Simulation summary

trigonal Mg3Mn3Se4Te2 in P3m1, trigonal, +3% equibiaxial strain in (0001)
functional: DFT (PBEsol)
remark: not the ground state; without LO-TO splitting
maximum zone-center phonon frequency (no LO-TO splitting): 288 cm⁻¹

tetragonal EuMg6In2 in P4/mmm, tetragonal
functional: DFT (r2SCAN)
max. atomic spin moment ms: 6.527 Bohr magnetons

monoclinic BaAg2SnS2Se2 in C2, monoclinic, +1% equibiaxial strain in (001)
functional: PET-OMat-S+D3(BJ) (machine-learned potential)
lowest q = 0 optical phonon frequency ν_opt (minus sign if imaginary): 40.32 cm⁻¹

AuCu4In2Sn in Pmm2
functional: DFT (PBEsol)
V/N: 17.7 Å³ per atom

tetragonal Hf3Zn2Sn in P4/mmm, tetragonal
functional: DFT (r2SCAN)
V/N: 19.0 Å³ per atom

Ca4SnAs in P4/mmm
functional: HISS
DOS near EF (about ±0.2 eV): 0.355 states/eV per atom

BaSr2CoSi2O8 in P-3m1
functional: DFT (r2SCAN)
max. atomic spin moment ms: 2.673 Bohr magnetons

trigonal PNS in P3_2, trigonal
functional: DFT (r2SCAN)
remark: without LO-TO splitting
maximum zone-center phonon frequency (no LO-TO splitting): 1210 cm⁻¹

1T-HfSe2 in P-3m1, at 1.5 GPa
functional: SCAN+rVV10
V/N: 24.0 Å³ per atom

tetragonal ScInBiO2 in I4mm, tetragonal, -1.2% equibiaxial strain in (001)
functional: DFT (PBEsol)
lowest q = 0 optical phonon frequency ν_opt (minus sign if imaginary): 14.44 cm⁻¹

trigonal MgSn2S3 in P-3m1, trigonal
functional: TM
heat of formation: -0.79 eV atom⁻¹

tetragonal Sr2HfS4 in I4/mmm, tetragonal
functional: optPBE-vdW
CBM effective mass: 0.26 m₀

hexagonal Ti2SeO in P-62m, hexagonal
functional: DFT (r2SCAN)
computed Eg: 0.00 eV

trigonal RuPt in P-3m1, trigonal, in the RuNi lattice
functional: DFT (r2SCAN)
phonon-limited basal-plane resistivity at 300 K: 10.25 micro-ohm cm
phonon resistivity ρph parallel to c at T = 300 K: 13.34 micro-ohm cm
EPC constant λ: 0.599
electron mean free path at 300 K: 5.453 nm

ZnRh2 in Fd-3m
functional: WC
DOS near EF (about ±0.2 eV): 1.136 states/eV per atom

tetragonal VTl2F4 in I4/mmm, tetragonal, +2.4% equibiaxial strain in (001), other strain components zero
functional: PET-OMat-S (machine-learned potential)
strain energy: 6.948 meV atom⁻¹
mean in-plane stress σ∥ (positive = tensile): 2.378 GPa

rhombohedral LaScPS in R3m, rhombohedral
functional: SCAN
DOS near EF (about ±0.2 eV): 0.357 states/eV per atom
mean Fermi velocity ⟨vF⟩: 6.344 10⁵ m/s

rutile-type IrO2, +2% [100] uniaxial strain
functional: DFT (PBEsol)
computed Eg: 0.00 eV
observed: unstrained IrO2 (rutile, P42/mnm): band gap = 0 eV (metallic, no gap)

epsilon-Bi2O3 in Pccn, orthorhombic, -1.5% equibiaxial strain in (100)
functional: DD-r²SCANH
computed direct gap Eg,dir: 3.775 eV
observed: unstrained Bi2O3 (β, tetragonal, P-421c): band gap = 2.58 eV

hexagonal WAlB4 in P6/mmm, hexagonal
functional: HSE12s
DOS near EF (about ±0.2 eV): 0.249 states/eV per atom
modulus of rigidity (Hill average): 127.4 GPa
E_VRH: 328.3 GPa
elastic stiffness constant C11: 613.9 GPa
elastic stiffness constant C12: 203.9 GPa
elastic stiffness constant C13: 69.92 GPa

trigonal NaLi2AcP2 in P-3m1, trigonal
functional: hybrid DFT (HSE06)
computed direct gap Eg,dir: 1.851 eV

trigonal ordered Sc0.25Ga0.25Al0.5N in P3m1, trigonal, +1% [0001] uniaxial strain
functional: DFT (r2SCAN)
lowest q = 0 optical phonon frequency ν_opt (minus sign if imaginary): 113.2 cm⁻¹
average lattice thermal conductivity at 300 K: 73.27 W m-1 K-1
κL (⊥ c, 300 K): 93.46 W m-1 K-1
c-axis lattice thermal conductivity at 300 K: 32.87 W m-1 K-1
direction-averaged lattice contribution to the thermal conductivity at 300 K with every element isotopically pure: 74.89 W m-1 K-1

K2GeBr4 in C2/m, +1% biaxial strain in the (001) plane
functional: DFT (r2SCAN)
a-axis length: 13.59 Å
unit cell dimension b: 4.284 Å
cell length c: 8.854 Å
calculated density: 3.441 g/cm^3
⟨dNN⟩: 2.965 Å
shortest Ge–X distance (X in the first shell): 2.787 Å

C54 TiSi2 in Fddd, orthorhombic, +1.2% [100] uniaxial strain
functional: DFT (r2SCAN)
remark: without LO-TO splitting
maximum zone-center phonon frequency (no LO-TO splitting): 435 cm⁻¹

triclinic ordered Sn0.75Ge0.25S2 in P1, triclinic
functional: PET-MAD-S 1.6 (machine-learned potential)
transverse acoustic velocity vT in polycrystalline form: 1.441 km/s
elastic Debye temperature θD: 156.7 K

tetragonal CaLaS2 in P4/mmm, tetragonal
functional: DFT (r2SCAN)
K0: 73 GPa

rhombohedral Ti3N in R-3c, rhombohedral
functional: mBEEF
V/N: 13.6 Å³ per atom

cubic VMoIr6 in Fm-3m, cubic
functional: DFT (r2SCAN)
K0: 356 GPa

orthorhombic Al2In2NPAs2 in Amm2, orthorhombic
functional: hybrid DFT (HSE06)
computed Eg: 0.00 eV

orthorhombic Ag2CdTiS2Te2 in Fmm2, orthorhombic
functional: rev-vdW-DF2
V/N: 28.0 Å³ per atom

orthorhombic NbMo5 in Cmmm, orthorhombic, in the VMo5 lattice
functional: DFT (PBEsol)
electron-phonon resistivity at 300 K: 4.6 micro-ohm cm

tetragonal YGaAl2N4 in P-42m, tetragonal, in the InGaAl2N4 lattice
functional: DFT (r2SCAN)
directionally averaged hole effective mass (harmonic mean): 1.645 m₀